Relaxed structures from a DFT study of these cases:
- atomic S on the N-terminated ε-TaN(10-11) surface; 1.2 S atoms/nm²
- subsurface interstitial S under the N-terminated ε-TaN(10-11) surface; 1.2 S atoms/nm²
- inward diffusion of S at the N-terminated ε-TaN(10-11) surface; 1.2 S atoms/nm²
- outward diffusion of S at the N-terminated ε-TaN(10-11) surface; 1.2 S atoms/nm²
- the transition state for diffusion of S into the N-terminated ε-TaN(10-11) surface; 1.2 S atoms/nm²

They can include metastable forms, forms that only their symmetry keeps from distorting, and reference structures, such as a clean host or a free molecule. Many lattices were held, and may come from another functional. Learned potentials proposed many of the starting structures, and made any amorphous part.

A slab (45 N, 1 S and 45 Ta atoms), relaxed in rev-vdW-DF2 with the first 33 atoms held:
91
Lattice="9.488 0 0 -3.4012 8.8574 0 0 0 25.2" pbc="T T F"
N 0.359 2.33 5.5
N 5.551 5.282 5.5
N 1.255 8.235 5.5
Ta 6.535 0.306 6.053
Ta 2.239 3.258 6.053
Ta -2.057 6.211 6.053
Ta 0.359 0.523 6.462
N 7.238 2.316 6.462
Ta 5.551 3.475 6.462
N 2.942 5.268 6.462
Ta 1.254 6.428 6.462
N -1.355 8.221 6.462
Ta 3.671 0.74 6.87
Ta -0.625 3.692 6.87
Ta 4.566 6.645 6.87
N 3.864 2.828 7.423
N -0.433 5.78 7.423
N 4.759 8.732 7.423
N 5.551 0.68 7.949
N 1.254 3.633 7.949
N 6.446 6.585 7.949
Ta 7.431 1.608 8.502
Ta 3.134 4.561 8.502
Ta -1.162 7.513 8.502
N 2.942 0.666 8.91
Ta 1.254 1.825 8.91
N -1.355 3.619 8.91
Ta 6.446 4.778 8.91
N 3.837 6.571 8.91
Ta 2.15 7.73 8.91
Ta 4.566 2.043 9.318
Ta 0.27 4.995 9.318
Ta 5.462 7.948 9.318
N -0.429 1.179 9.877
N 4.763 4.132 9.878
N 0.467 7.084 9.878
N 6.445 1.981 10.404
N 2.149 4.932 10.407
N -2.146 7.885 10.406
Ta 8.326 2.917 10.95
Ta -0.265 8.82 10.949
Ta 4.031 5.866 10.952
Ta 6.451 0.176 11.358
N 3.839 1.972 11.366
Ta 2.154 3.127 11.361
N -0.458 4.927 11.366
Ta -2.143 6.081 11.367
N 4.733 7.874 11.365
Ta 0.273 0.395 11.775
Ta 5.465 3.349 11.776
Ta 1.167 6.303 11.776
N 0.466 2.489 12.32
N 5.656 5.438 12.326
N 1.363 8.394 12.321
N 7.343 3.29 12.847
N 2.156 0.331 12.853
N 3.047 6.235 12.854
Ta 4.035 1.264 13.415
Ta -0.27 4.226 13.415
Ta 4.925 7.17 13.417
N 9.038 0.317 13.815
Ta 7.354 1.478 13.798
N 4.737 3.26 13.823
Ta 3.052 4.427 13.816
N 0.438 6.227 13.82
Ta -1.248 7.379 13.81
Ta 1.163 1.703 14.218
Ta 6.343 4.643 14.236
Ta 2.053 7.605 14.23
N 5.672 0.84 14.762
N 1.342 3.793 14.753
N 6.55 6.742 14.765
N 3.041 1.603 15.268
N -1.258 4.565 15.288
N 3.934 7.504 15.278
Ta 4.978 2.589 15.898
Ta 0.664 5.577 15.896
Ta 5.857 8.531 15.898
N 0.424 1.663 16.248
Ta 8.197 2.718 16.211
Ta 3.887 5.662 16.225
N 5.618 4.603 16.301
N 1.341 7.588 16.307
Ta -0.386 8.65 16.324
Ta 6.418 0.1 16.563
Ta 2.071 3.008 16.616
Ta -2.216 6.043 16.569
N 6.589 2.002 17.114
N 2.26 4.95 17.107
N -2.076 7.927 17.14
S 3.504 1.691 18.063

A slab (45 N, 1 S and 45 Ta atoms), relaxed in rev-vdW-DF2 with the first 33 atoms held:
91
Lattice="9.488 0 0 -3.4012 8.8574 0 0 0 25.2" pbc="T T F"
N 0.359 2.33 5.5
N 5.551 5.282 5.5
N 1.255 8.235 5.5
Ta 6.535 0.306 6.053
Ta 2.239 3.258 6.053
Ta -2.057 6.211 6.053
Ta 0.359 0.523 6.462
N 7.238 2.316 6.462
Ta 5.551 3.475 6.462
N 2.942 5.268 6.462
Ta 1.254 6.428 6.462
N -1.355 8.221 6.462
Ta 3.671 0.74 6.87
Ta -0.625 3.692 6.87
Ta 4.566 6.645 6.87
N 3.864 2.828 7.423
N -0.433 5.78 7.423
N 4.759 8.732 7.423
N 5.551 0.68 7.949
N 1.254 3.633 7.949
N 6.446 6.585 7.949
Ta 7.431 1.608 8.502
Ta 3.134 4.561 8.502
Ta -1.162 7.513 8.502
N 2.942 0.666 8.91
Ta 1.254 1.825 8.91
N -1.355 3.619 8.91
Ta 6.446 4.778 8.91
N 3.837 6.571 8.91
Ta 2.15 7.73 8.91
Ta 4.566 2.043 9.318
Ta 0.27 4.995 9.318
Ta 5.462 7.948 9.318
N -0.426 1.174 9.881
N 4.762 4.132 9.88
N 0.466 7.09 9.874
N 6.447 1.981 10.411
N 2.152 4.937 10.4
N -2.15 7.882 10.412
Ta 8.326 2.908 10.942
Ta 4.028 5.878 10.954
Ta -0.27 8.818 10.958
N -0.46 4.933 11.331
Ta 6.458 0.188 11.391
N 3.839 1.963 11.375
Ta 2.164 3.126 11.351
Ta -2.15 6.078 11.361
N 4.736 7.883 11.379
Ta 0.269 0.388 11.791
Ta 5.464 3.345 11.777
Ta 1.177 6.316 11.764
N 0.489 2.461 12.306
N 5.647 5.448 12.319
N 1.359 8.397 12.333
N 2.145 0.305 12.88
N 7.351 3.28 12.857
N 3.051 6.257 12.851
Ta -0.178 4.206 13.316
Ta 4.019 1.249 13.438
Ta 4.931 7.191 13.443
Ta 7.342 1.488 13.829
N 4.724 3.256 13.81
Ta 3.061 4.435 13.798
N 0.45 6.213 13.808
N 9.028 0.334 13.869
Ta -1.26 7.355 13.851
Ta 6.263 4.679 14.219
Ta 2.056 7.614 14.239
Ta 1.167 1.684 14.253
N 1.405 3.764 14.749
N 5.65 0.85 14.797
N 6.522 6.724 14.822
N 3.028 1.556 15.313
N 3.942 7.528 15.325
S -1.167 4.234 15.452
Ta 4.913 2.615 15.925
Ta 0.814 5.606 15.881
Ta 5.85 8.532 15.973
Ta 3.893 5.678 16.226
N 5.543 4.583 16.251
N 1.333 7.579 16.331
Ta -0.468 8.563 16.262
N 0.462 1.698 16.462
Ta 6.315 0.11 16.599
Ta 2.099 3.05 16.567
Ta 7.194 5.848 16.845
Ta 8.135 2.589 17.09
N 2.277 4.956 17.16
N -2.068 7.856 17.193
N 6.284 1.937 17.349
N -1.547 4.397 17.961

A slab (45 N, 1 S and 45 Ta atoms), relaxed in rev-vdW-DF2 with the first 33 atoms held:
91
Lattice="9.488 0 0 -3.4012 8.8574 0 0 0 25.2" pbc="T T F"
N 0.359 2.33 5.5
N 5.551 5.282 5.5
N 1.255 8.235 5.5
Ta 6.535 0.306 6.053
Ta 2.239 3.258 6.053
Ta -2.057 6.211 6.053
Ta 0.359 0.523 6.462
N 7.238 2.316 6.462
Ta 5.551 3.475 6.462
N 2.942 5.268 6.462
Ta 1.254 6.428 6.462
N -1.355 8.221 6.462
Ta 3.671 0.74 6.87
Ta -0.625 3.692 6.87
Ta 4.566 6.645 6.87
N 3.864 2.828 7.423
N -0.433 5.78 7.423
N 4.759 8.732 7.423
N 5.551 0.68 7.949
N 1.254 3.633 7.949
N 6.446 6.585 7.949
Ta 7.431 1.608 8.502
Ta 3.134 4.561 8.502
Ta -1.162 7.513 8.502
N 2.942 0.666 8.91
Ta 1.254 1.825 8.91
N -1.355 3.619 8.91
Ta 6.446 4.778 8.91
N 3.837 6.571 8.91
Ta 2.15 7.73 8.91
Ta 4.566 2.043 9.318
Ta 0.27 4.995 9.318
Ta 5.462 7.948 9.318
N -0.428 1.181 9.872
N 4.767 4.135 9.887
N 0.461 7.081 9.876
N 6.444 1.989 10.416
N 2.155 4.938 10.408
N -2.152 7.881 10.407
Ta 8.328 2.925 10.952
Ta 4.034 5.874 10.97
Ta -0.273 8.818 10.955
Ta 6.428 0.126 11.217
N -0.45 4.938 11.344
N 3.875 1.969 11.398
Ta 2.184 3.132 11.365
Ta -2.139 6.083 11.37
N 4.733 7.885 11.39
Ta 0.272 0.399 11.782
Ta 5.461 3.396 11.79
Ta 1.181 6.305 11.786
N 0.483 2.495 12.278
N 5.66 5.454 12.346
N 1.311 8.344 12.287
N 2.159 0.331 12.85
N 7.375 3.297 12.898
N 3.067 6.282 12.896
Ta -0.221 4.257 13.378
S 6.447 0.813 13.454
Ta 4.009 1.248 13.51
Ta 4.967 7.166 13.476
Ta 3.079 4.451 13.837
Ta -1.241 7.376 13.82
N 9.03 0.362 13.873
N 4.749 3.247 13.857
N 0.453 6.224 13.859
Ta 1.174 1.739 14.183
Ta 6.348 4.647 14.256
Ta 2.025 7.599 14.364
Ta 7.956 2.135 14.653
N 1.383 3.817 14.769
N 6.564 6.747 14.806
N 2.93 1.667 15.309
N -1.276 4.313 15.327
N 3.949 7.525 15.356
N 5.06 0.686 15.485
Ta 0.612 5.476 15.949
Ta 5.872 8.556 15.938
Ta 4.904 2.677 15.993
N 0.147 1.85 16.132
Ta -0.322 8.606 16.173
Ta 3.881 5.658 16.277
N 5.647 4.628 16.357
N 1.274 7.361 16.37
Ta 1.995 3.074 16.621
Ta -2.189 6.025 16.61
Ta 6.457 0.18 16.741
Ta 8.036 2.938 17.046
N -2.003 7.954 17.121
N 2.242 4.93 17.17
N 6.327 2.007 17.522

A slab (45 N, 1 S and 45 Ta atoms), relaxed in rev-vdW-DF2 with the first 33 atoms held:
91
Lattice="9.488 0 0 -3.4012 8.8574 0 0 0 25.2" pbc="T T F"
N 0.359 2.33 5.5
N 5.551 5.282 5.5
N 1.255 8.235 5.5
Ta 6.535 0.306 6.053
Ta 2.239 3.258 6.053
Ta -2.057 6.211 6.053
Ta 0.359 0.523 6.462
N 7.238 2.316 6.462
Ta 5.551 3.475 6.462
N 2.942 5.268 6.462
Ta 1.254 6.428 6.462
N -1.355 8.221 6.462
Ta 3.671 0.74 6.87
Ta -0.625 3.692 6.87
Ta 4.566 6.645 6.87
N 3.864 2.828 7.423
N -0.433 5.78 7.423
N 4.759 8.732 7.423
N 5.551 0.68 7.949
N 1.254 3.633 7.949
N 6.446 6.585 7.949
Ta 7.431 1.608 8.502
Ta 3.134 4.561 8.502
Ta -1.162 7.513 8.502
N 2.942 0.666 8.91
Ta 1.254 1.825 8.91
N -1.355 3.619 8.91
Ta 6.446 4.778 8.91
N 3.837 6.571 8.91
Ta 2.15 7.73 8.91
Ta 4.566 2.043 9.318
Ta 0.27 4.995 9.318
Ta 5.462 7.948 9.318
N -0.427 1.166 9.882
N 4.8 4.134 9.861
N 0.465 7.082 9.893
N 6.468 1.934 10.377
N 2.086 4.94 10.372
N -2.152 7.881 10.423
Ta 4.047 6.051 10.9
Ta 8.352 2.903 10.973
Ta -0.27 8.796 10.981
Ta 1.982 2.983 11.283
Ta 6.438 0.172 11.411
N 3.831 1.871 11.365
N -0.441 4.914 11.41
Ta -2.112 6.09 11.404
N 4.752 7.93 11.433
Ta 0.269 0.391 11.829
Ta 5.671 3.223 11.815
Ta 1.175 6.309 11.821
S 3.661 4.184 12.089
N 0.405 2.452 12.408
N 5.731 5.479 12.379
N 1.347 8.392 12.384
N 2.151 0.34 12.908
N 7.399 3.294 12.955
N 3.018 6.331 12.997
Ta 4.033 1.275 13.489
Ta -0.263 4.225 13.5
Ta 4.922 7.168 13.505
N 9.028 0.301 13.882
Ta 7.352 1.465 13.894
N 0.441 6.219 13.891
Ta -1.234 7.388 13.873
N 4.767 3.245 14.029
Ta 3.001 4.498 14.187
Ta 1.149 1.687 14.317
Ta 6.346 4.661 14.315
Ta 2.038 7.628 14.316
N 6.555 6.745 14.831
N 5.653 0.847 14.859
N 1.279 3.769 14.924
N 3.022 1.607 15.389
N -1.277 4.559 15.382
N 3.929 7.514 15.392
Ta 4.937 2.642 16.036
Ta 0.629 5.594 16.005
Ta 5.84 8.54 15.976
Ta 8.176 2.702 16.317
Ta -0.416 8.618 16.316
N 0.418 1.654 16.386
N 5.615 4.646 16.414
Ta 3.877 5.709 16.443
N 1.323 7.579 16.384
Ta -2.236 6.045 16.642
Ta 6.378 0.132 16.656
Ta 2.046 3.062 16.707
N 6.544 2.028 17.228
N -2.067 7.942 17.203
N 2.192 4.974 17.267

A slab (45 N, 1 S and 45 Ta atoms), relaxed in rev-vdW-DF2 with the first 33 atoms held:
91
Lattice="9.488 0 0 -3.4012 8.8574 0 0 0 25.2" pbc="T T F"
N 0.359 2.33 5.5
N 5.551 5.282 5.5
N 1.255 8.235 5.5
Ta 6.535 0.306 6.053
Ta 2.239 3.258 6.053
Ta -2.057 6.211 6.053
Ta 0.359 0.523 6.462
N 7.238 2.316 6.462
Ta 5.551 3.475 6.462
N 2.942 5.268 6.462
Ta 1.254 6.428 6.462
N -1.355 8.221 6.462
Ta 3.671 0.74 6.87
Ta -0.625 3.692 6.87
Ta 4.566 6.645 6.87
N 3.864 2.828 7.423
N -0.433 5.78 7.423
N 4.759 8.732 7.423
N 5.551 0.68 7.949
N 1.254 3.633 7.949
N 6.446 6.585 7.949
Ta 7.431 1.608 8.502
Ta 3.134 4.561 8.502
Ta -1.162 7.513 8.502
N 2.942 0.666 8.91
Ta 1.254 1.825 8.91
N -1.355 3.619 8.91
Ta 6.446 4.778 8.91
N 3.837 6.571 8.91
Ta 2.15 7.73 8.91
Ta 4.566 2.043 9.318
Ta 0.27 4.995 9.318
Ta 5.462 7.948 9.318
N 4.736 4.149 9.836
N -0.429 1.184 9.895
N 0.458 7.081 9.886
N 6.465 1.99 10.337
N 2.146 4.939 10.415
N -2.142 7.889 10.416
Ta 8.319 2.932 10.979
Ta 4.019 5.894 10.968
Ta -0.264 8.826 10.967
Ta 6.485 0.021 11.214
N 3.775 2.008 11.369
Ta 2.12 3.14 11.379
N -0.454 4.928 11.386
Ta -2.132 6.096 11.388
N 4.793 7.844 11.385
Ta 5.44 3.56 11.716
Ta 0.269 0.402 11.804
Ta 1.157 6.293 11.805
N 1.32 8.311 12.336
N 0.456 2.493 12.376
N 5.668 5.512 12.399
S 5.842 1.567 12.674
N 2.101 0.318 12.871
N 7.426 3.374 12.942
N 3.049 6.267 12.893
Ta -0.245 4.248 13.48
Ta 4.931 7.19 13.491
Ta 3.819 1.22 13.597
N 9.102 0.288 13.9
N 4.688 3.331 13.913
Ta 3.043 4.47 13.884
N 0.452 6.234 13.875
Ta -1.241 7.379 13.867
Ta 7.548 1.528 14.097
Ta 1.141 1.716 14.324
Ta 6.364 4.665 14.3
Ta 2.051 7.629 14.3
N 1.36 3.806 14.844
N 6.561 6.75 14.837
N 5.687 0.84 14.969
N -1.245 4.578 15.384
N 3.938 7.53 15.381
N 3.017 1.634 15.471
Ta 4.974 2.674 16.001
Ta 0.662 5.617 15.97
Ta 5.861 8.541 15.999
Ta 3.882 5.679 16.303
Ta -0.415 8.601 16.324
N 0.451 1.691 16.442
Ta 8.221 2.764 16.419
N 5.631 4.647 16.361
N 1.332 7.59 16.369
Ta -2.209 6.046 16.635
Ta 6.4 0.136 16.703
Ta 2.062 3.119 16.662
N 6.535 2.054 17.25
N 2.228 5.027 17.206
N -2.051 7.941 17.228

A slab (45 N, 1 S and 45 Ta atoms), relaxed in rev-vdW-DF2 with the first 33 atoms held:
91
Lattice="9.488 0 0 -3.4012 8.8574 0 0 0 25.2" pbc="T T F"
N 0.359 2.33 5.5
N 5.551 5.282 5.5
N 1.255 8.235 5.5
Ta 6.535 0.306 6.053
Ta 2.239 3.258 6.053
Ta -2.057 6.211 6.053
Ta 0.359 0.523 6.462
N 7.238 2.316 6.462
Ta 5.551 3.475 6.462
N 2.942 5.268 6.462
Ta 1.254 6.428 6.462
N -1.355 8.221 6.462
Ta 3.671 0.74 6.87
Ta -0.625 3.692 6.87
Ta 4.566 6.645 6.87
N 3.864 2.828 7.423
N -0.433 5.78 7.423
N 4.759 8.732 7.423
N 5.551 0.68 7.949
N 1.254 3.633 7.949
N 6.446 6.585 7.949
Ta 7.431 1.608 8.502
Ta 3.134 4.561 8.502
Ta -1.162 7.513 8.502
N 2.942 0.666 8.91
Ta 1.254 1.825 8.91
N -1.355 3.619 8.91
Ta 6.446 4.778 8.91
N 3.837 6.571 8.91
Ta 2.15 7.73 8.91
Ta 4.566 2.043 9.318
Ta 0.27 4.995 9.318
Ta 5.462 7.948 9.318
N -0.429 1.182 9.877
N 4.762 4.122 9.876
N 0.465 7.092 9.921
N 6.442 1.98 10.416
N 2.164 4.936 10.413
N -2.137 7.895 10.413
Ta 4.065 5.878 10.943
Ta 3.149 0.014 10.95
Ta 8.316 2.914 10.959
Ta -2.229 6.022 11.212
N -0.457 4.873 11.294
Ta 6.448 0.177 11.386
N 3.841 1.985 11.383
Ta 2.153 3.134 11.381
N 4.747 7.892 11.362
Ta 0.275 0.425 11.78
Ta 5.46 3.353 11.807
Ta 1.234 6.274 11.828
N 0.446 2.515 12.333
N 5.677 5.441 12.345
N 1.357 8.381 12.352
N 3.129 6.276 12.813
N 2.15 0.372 12.894
N 7.343 3.349 12.881
S -0.922 6.588 13.04
Ta 4.964 7.183 13.426
Ta 4.035 1.274 13.45
Ta -0.21 4.233 13.473
N 9.004 0.332 13.808
Ta 7.348 1.52 13.823
N 4.704 3.275 13.877
Ta 2.981 4.466 13.851
N 1.092 5.903 14.091
Ta 1.104 1.715 14.244
Ta 6.296 4.641 14.317
Ta 2.114 7.64 14.273
N 5.683 0.862 14.818
N 6.565 6.774 14.827
Ta -1.153 8.124 14.785
N 1.361 3.689 14.878
N -1.256 4.61 15.3
N 3.961 7.513 15.279
N 2.988 1.315 15.392
Ta 5.8 8.584 15.895
Ta 4.967 2.575 15.959
Ta 0.691 5.53 16.066
N 0.386 1.665 16.348
Ta 8.207 2.78 16.265
N 5.592 4.643 16.345
Ta 3.885 5.703 16.323
N 1.69 7.399 16.55
Ta 6.463 0.156 16.622
Ta 2.092 2.953 16.64
Ta -2.19 6.059 16.6
N -1.899 8.062 16.898
Ta 0.103 8.565 16.921
N 6.591 2.07 17.167
N 2.294 4.843 17.218

A slab (45 N, 1 S and 45 Ta atoms), relaxed in rev-vdW-DF2 with the first 33 atoms held:
91
Lattice="9.488 0 0 -3.4012 8.8574 0 0 0 25.2" pbc="T T F"
N 0.359 2.33 5.5
N 5.551 5.282 5.5
N 1.255 8.235 5.5
Ta 6.535 0.306 6.053
Ta 2.239 3.258 6.053
Ta -2.057 6.211 6.053
Ta 0.359 0.523 6.462
N 7.238 2.316 6.462
Ta 5.551 3.475 6.462
N 2.942 5.268 6.462
Ta 1.254 6.428 6.462
N -1.355 8.221 6.462
Ta 3.671 0.74 6.87
Ta -0.625 3.692 6.87
Ta 4.566 6.645 6.87
N 3.864 2.828 7.423
N -0.433 5.78 7.423
N 4.759 8.732 7.423
N 5.551 0.68 7.949
N 1.254 3.633 7.949
N 6.446 6.585 7.949
Ta 7.431 1.608 8.502
Ta 3.134 4.561 8.502
Ta -1.162 7.513 8.502
N 2.942 0.666 8.91
Ta 1.254 1.825 8.91
N -1.355 3.619 8.91
Ta 6.446 4.778 8.91
N 3.837 6.571 8.91
Ta 2.15 7.73 8.91
Ta 4.566 2.043 9.318
Ta 0.27 4.995 9.318
Ta 5.462 7.948 9.318
N -0.428 1.176 9.885
N 4.762 4.131 9.879
N 0.466 7.088 9.876
N 6.446 1.985 10.405
N 2.152 4.928 10.405
N -2.148 7.888 10.41
Ta 8.332 2.913 10.946
Ta 4.027 5.869 10.951
Ta -0.271 8.82 10.955
Ta 6.45 0.174 11.357
N 3.838 1.969 11.373
Ta 2.154 3.127 11.377
N -0.452 4.931 11.352
Ta -2.143 6.084 11.359
N 4.734 7.876 11.368
Ta 0.276 0.398 11.792
Ta 5.457 3.347 11.775
Ta 1.18 6.312 11.763
N 5.646 5.444 12.317
N 1.36 8.394 12.32
N 0.469 2.481 12.359
N 7.342 3.301 12.824
N 2.154 0.329 12.876
N 3.049 6.237 12.858
Ta 4.036 1.262 13.431
Ta -0.223 4.264 13.355
Ta 4.912 7.179 13.425
Ta 7.312 1.438 13.752
N 4.746 3.251 13.849
Ta 3.052 4.417 13.827
N 0.458 6.225 13.808
Ta -1.251 7.367 13.824
N 9.026 0.338 13.86
Ta 6.299 4.676 14.195
Ta 2.057 7.602 14.224
Ta 1.214 1.672 14.272
N 5.664 0.839 14.798
N 1.344 3.766 14.786
N 6.533 6.722 14.757
N -1.257 4.654 15.181
N 3.057 1.578 15.298
N 3.935 7.511 15.319
S 8.057 2.914 15.499
Ta 0.69 5.585 15.902
Ta 5.872 8.464 15.93
Ta 4.887 2.594 15.992
Ta 3.903 5.655 16.239
N 5.626 4.574 16.268
N 1.308 7.542 16.291
Ta -0.425 8.597 16.258
N 0.597 1.543 16.449
Ta 6.322 0.037 16.579
Ta 2.118 3.064 16.608
Ta -2.226 5.992 16.579
N 2.244 4.983 17.131
N -2.048 7.846 17.168
N 6.381 1.938 17.363
Ta 8.365 1.886 17.516

A slab (45 N, 1 S and 45 Ta atoms), relaxed in rev-vdW-DF2 with the first 33 atoms held:
91
Lattice="9.488 0 0 -3.4012 8.8574 0 0 0 25.2" pbc="T T F"
N 0.359 2.33 5.5
N 5.551 5.282 5.5
N 1.255 8.235 5.5
Ta 6.535 0.306 6.053
Ta 2.239 3.258 6.053
Ta -2.057 6.211 6.053
Ta 0.359 0.523 6.462
N 7.238 2.316 6.462
Ta 5.551 3.475 6.462
N 2.942 5.268 6.462
Ta 1.254 6.428 6.462
N -1.355 8.221 6.462
Ta 3.671 0.74 6.87
Ta -0.625 3.692 6.87
Ta 4.566 6.645 6.87
N 3.864 2.828 7.423
N -0.433 5.78 7.423
N 4.759 8.732 7.423
N 5.551 0.68 7.949
N 1.254 3.633 7.949
N 6.446 6.585 7.949
Ta 7.431 1.608 8.502
Ta 3.134 4.561 8.502
Ta -1.162 7.513 8.502
N 2.942 0.666 8.91
Ta 1.254 1.825 8.91
N -1.355 3.619 8.91
Ta 6.446 4.778 8.91
N 3.837 6.571 8.91
Ta 2.15 7.73 8.91
Ta 4.566 2.043 9.318
Ta 0.27 4.995 9.318
Ta 5.462 7.948 9.318
N 4.75 4.155 9.843
N -0.43 1.18 9.891
N 0.465 7.072 9.885
N 6.444 1.977 10.385
N 2.156 4.91 10.402
N -2.131 7.898 10.421
Ta 8.289 2.92 10.97
Ta 4.032 5.882 10.967
Ta -0.235 8.832 11.009
N 3.757 2.037 11.204
Ta 6.447 0.051 11.282
Ta 2.125 3.118 11.373
N -0.48 4.922 11.373
Ta -2.139 6.11 11.396
N 4.775 7.85 11.389
Ta 5.429 3.499 11.745
Ta 0.28 0.397 11.806
Ta 1.18 6.231 11.792
N 0.414 2.504 12.319
N 1.356 8.171 12.257
N 5.666 5.486 12.391
S 5.453 1.477 12.79
N 2.186 0.414 12.93
N 7.352 3.325 12.904
N 3.065 6.22 12.908
Ta -0.3 4.257 13.446
Ta 4.926 7.171 13.47
N 9.031 0.273 13.849
Ta 3.04 4.411 13.914
N 0.448 6.227 13.871
Ta -1.2 7.438 13.885
Ta 7.42 1.503 14.01
N 4.729 3.34 14.057
Ta 1.004 1.757 14.238
Ta 6.373 4.681 14.298
Ta 2.059 7.619 14.302
Ta 3.651 1.288 14.358
N 1.27 3.807 14.804
N 6.593 6.774 14.821
N 5.749 0.831 15.104
N -1.241 4.587 15.382
N 3.962 7.501 15.356
Ta 0.673 5.564 15.954
Ta 5.869 8.544 15.958
Ta 5.235 2.749 16.139
N 0.482 1.663 16.326
Ta 8.283 2.743 16.347
Ta 3.817 5.669 16.322
N 5.662 4.754 16.406
Ta 2.158 2.95 16.485
N 1.462 7.498 16.45
Ta -0.325 8.427 16.504
N 3.62 1.516 16.625
Ta -2.194 6.064 16.636
Ta 6.554 0.065 16.755
N 2.223 4.862 17.168
N -2.122 7.934 17.266
N 6.707 1.989 17.36

A slab (45 N, 1 S and 45 Ta atoms), relaxed in rev-vdW-DF2 with the first 33 atoms held:
91
Lattice="9.488 0 0 -3.4012 8.8574 0 0 0 25.2" pbc="T T F"
N 0.359 2.33 5.5
N 5.551 5.282 5.5
N 1.255 8.235 5.5
Ta 6.535 0.306 6.053
Ta 2.239 3.258 6.053
Ta -2.057 6.211 6.053
Ta 0.359 0.523 6.462
N 7.238 2.316 6.462
Ta 5.551 3.475 6.462
N 2.942 5.268 6.462
Ta 1.254 6.428 6.462
N -1.355 8.221 6.462
Ta 3.671 0.74 6.87
Ta -0.625 3.692 6.87
Ta 4.566 6.645 6.87
N 3.864 2.828 7.423
N -0.433 5.78 7.423
N 4.759 8.732 7.423
N 5.551 0.68 7.949
N 1.254 3.633 7.949
N 6.446 6.585 7.949
Ta 7.431 1.608 8.502
Ta 3.134 4.561 8.502
Ta -1.162 7.513 8.502
N 2.942 0.666 8.91
Ta 1.254 1.825 8.91
N -1.355 3.619 8.91
Ta 6.446 4.778 8.91
N 3.837 6.571 8.91
Ta 2.15 7.73 8.91
Ta 4.566 2.043 9.318
Ta 0.27 4.995 9.318
Ta 5.462 7.948 9.318
N 4.739 4.162 9.816
N -0.424 1.167 9.89
N 0.471 7.08 9.893
N 6.452 1.961 10.403
N 2.152 4.92 10.39
N -2.127 7.882 10.43
Ta 8.314 2.896 10.964
Ta 4.03 5.886 10.956
Ta -0.227 8.833 11.032
N 3.776 2.008 11.188
Ta 2.144 3.109 11.341
Ta 6.415 0.145 11.416
N -0.455 4.905 11.374
Ta -2.122 6.085 11.392
N 4.729 7.871 11.401
Ta 5.454 3.493 11.668
Ta 0.282 0.35 11.812
Ta 1.191 6.254 11.799
N 0.442 2.454 12.293
N 1.356 8.23 12.334
N 5.69 5.44 12.375
N 7.387 3.266 12.899
N 3.077 6.219 12.886
N 2.196 0.321 12.973
S 5.315 1.731 13.092
Ta -0.257 4.2 13.425
Ta 4.963 7.09 13.469
Ta 3.045 4.342 13.743
N 9.039 0.187 13.863
N 0.487 6.163 13.877
Ta -1.183 7.331 13.916
Ta 7.413 1.432 14.083
Ta 0.987 1.688 14.21
Ta 6.376 4.531 14.282
Ta 2.097 7.554 14.357
Ta 3.569 1.104 14.551
N 1.332 3.712 14.747
N 6.619 6.613 14.833
N 3.936 3.19 15.156
N 5.832 0.678 15.254
N -1.173 4.453 15.371
N 4.042 7.333 15.377
Ta 0.773 5.435 15.941
Ta 5.969 8.407 15.953
Ta 3.988 5.434 16.172
N 0.561 1.544 16.335
Ta 5.38 2.397 16.418
Ta 8.385 2.626 16.38
Ta 2.248 2.821 16.424
N 5.811 4.478 16.505
N 1.556 7.328 16.509
Ta -2.139 5.871 16.624
Ta -0.262 8.169 16.661
N 3.613 1.28 16.782
Ta 3.319 8.692 16.845
N 2.392 4.74 17.1
N -2.103 7.726 17.328
N 6.965 1.734 17.534
